Computed values

According to r²SCAN, CdZnS2 in Cm (remark: signs depend on the cell's orientation) has a Pockels coefficient r11 of -2.65 pm/V, a Pockels coefficient r42 of 2.33 pm/V, a Pockels coefficient r23 of 2.05 pm/V, a Pockels coefficient r31 of 1.63 pm/V, a Pockels coefficient r53 of 1.55 pm/V and a Pockels coefficient r33 of -1.37 pm/V.
According to r2SCAN+rVV10, rhombohedral MgZnSe2 in #160 has a cell volume per atom of 24 Å³ per atom.
At the r2SCAN with spin–orbit coupling level, holes in ZrGeO4 in I41/a shows a thermopower at 300 K for a doping level of 1e+18 cm⁻³ of 766 μV/K, a thermopower at 300 K for a doping level of 1e+19 cm⁻³ of 568 μV/K, a thermopower at 300 K for a doping level of 1e+20 cm⁻³ of 370 μV/K and a thermopower at 300 K for a doping level of 1e+21 cm⁻³ of 182 μV/K.
According to r2SCAN with spin–orbit coupling, trigonal KNiIO6 (potassium nickel(IV) periodate) in #149 (remark: The holes are so heavy that they may hop rather than move in bands, which the calculation assumes) has an undoped a-axis Seebeck coefficient at 900 K of -297 μV/K and an undoped thermopower at 900 K with ∇T along c of -125 μV/K.